When a (010)-oriented HgCd2STe2 surface (space group Imm2) (4.5 Å film) is calculated with SCAN, the electron affinity is 3.8 eV. When a (110)-oriented chalcopyrite cadmium germanium phosphide surface (4.0 Å film) is calculated with revPBE, the electron affinity is 4.1 eV. In experiments on CdGeP2 (chalcopyrite, I-42d), the electron affinity is 3.98 eV. When a nanosheet of ordered Zr0.5Ti0.5Se2 is calculated with DFT (r2SCAN), the electron affinity is 5.5 eV. When a (010)-oriented Cu3In2ScO6 surface (space group C2/m) (4.9 Å film) is calculated with DFT-PBEsol, the electron affinity is 3.9 eV. We ran DFT-PBE on a (11-20)-oriented wurtzite magnesium telluride surface (13.8 Å film) and found that its electron affinity is 3.3 eV. When a (010)-oriented monoclinic hafnium oxide surface (space group P21/c) (10.4 Å film) is calculated with HSE06@PBE, the electron affinity is 1.5 eV. When HfO2 (phase not stated) is measured, the electron affinity is 2.5 eV. We ran DFT-PBEsol on a (11-20)-oriented ordered KCl0.6Br0.4 surface (space group R-3m) (9.0 Å film) and found that its electron affinity is 1.5 eV. We ran DFT-PBE on the (11-20) surface of AlBAsSb (space group R3m) (3.9 Å film) and found that its electron affinity is 4.1 eV. We ran PBE+D3(BJ) on a nanosheet of MoSTe (space group Cm) (1 layer) (remark: doubtful) and found that its electron affinity is 3.5 eV. We ran DFT-PBE on a (11-20)-oriented R8 germanium surface (space group R-3) (7.4 Å film, hydrogen-capped) and found that its electron affinity is 3.4 eV. We ran DFT-PBEsol on the (11-20) surface of scandium aluminate (ScAlO3) (space group R3c) (10.1 Å film) and found that its electron affinity is 2.8 eV. When the (11-20) surface of BeCdZnSe3 (space group P3m1) (5.9 Å film) is calculated with HSE06@PBE, the electron affinity is 3.5 eV.